Calculated properties

formula  symmetry  method  result
Ca2HfSe4  Pbam, #55  r2SCAN+rVV10  average net Bader charge per Ca atom 1.50 e; average net Bader charge per Hf atom 2.15 e; average net Bader charge per Se atom -1.29 e
RhCu2Zn3  Cmmm  r²SCAN  number of electrons in occupied 4d states per Rh atom 8.8; occupied Rh 4d band center relative to the Fermi level -2.47 eV; number of electrons in occupied 3d states per Cu atom 9.8; occupied Cu 3d band center relative to the Fermi level -3.42 eV; number of electrons in occupied 3d states per Zn atom 10; occupied Zn 3d band center relative to the Fermi level -7.60 eV
Rh3Sn  P6_3/mmc, #194  r²SCAN  free-carrier plasma frequency 3.90 eV; rms electron group velocity at E_F 3.24 ×10⁵ m/s; ρ_0 × λ 12.2 ×10⁻¹⁶ Ω m²; ħω_p,min 3.25 eV; largest principal plasma frequency 4.95 eV; ρ × λ (best axis) 7.41 ×10⁻¹⁶ Ω m²
C12H12Cl3N2Sb  P-1, #2  r2SCAN+rVV10  n-type DOS effective mass 2.3 m₀; effective density of states in the conduction band at 300 K 8.6e+19 cm^-3; ΔE to next CB 0.04 eV; m_h* 4.8 m₀; hole density-of-states effective mass 4.2 m₀; effective density of states in the valence band at 300 K 2.1e+20 cm^-3
MgCrB4  Immm, #71  r²SCAN  net magnetization 0.00 μ_B/atom
Mg8NiCu2  C2/m, #12  r²SCAN  width of the hyperbolic frequency range 0.00 eV; average interband ε₂ between 800 and 2500 nm 39
K2CaCeF8  I-4m2, #119  r²SCAN  hole effective mass m_h* in the (001) plane 8.2 m₀; effective mass of holes in the c direction 2.9 m₀
RhAu5  Amm2, #38  r²SCAN  average volume per atom 16.9 Å^3/atom
K2ZrGe2O6  C2/m, #12  r²SCAN  valence-band hole effective mass at an angle of 2° to c 0.53 m₀; hole mass along the b-axis 1.0 m₀; hole effective mass at 2 degrees from the direction perpendicular to the bc plane 2.9 m₀
CsCuInBr6  P1, #1  r2SCAN+rVV10  electron m* at 20° relative to the c axis 41 m₀
α-Cd3TeO6  -  r²SCAN  electron effective mass 0.22 m₀
Ba2Zn4InSn3  P-4m2, #115  r²SCAN  CIE L* 78; redness (a*) 0.00; b* coordinate in CIELAB colour space -4; C* (CIELAB color) 4
LiCu3MnS4  P-43m, #215  r²SCAN  magnetic moment on the copper atom -0.13 μB; magnetic moment on the manganese atom 3.31 μB; magnetic moment on the sulfur atom -0.06 μB
PtCu2Zn4  I4/mmm, #139  r²SCAN  average volume per atom 14.5 Å^3/atom
ordered GaSb0.5P0.5  I-42d, #122  HSE  calculated E_g 1.60 eV
SrNi2Ir  R-3m, #166  r²SCAN  free-carrier plasma frequency 3.22 eV; rms electron group velocity at E_F 2.24 ×10⁵ m/s; ρ_0 × λ 18.0 ×10⁻¹⁶ Ω m²; ħω_p,min 1.66 eV; largest principal plasma frequency 3.76 eV; ρ × λ (best axis) 12.8 ×10⁻¹⁶ Ω m²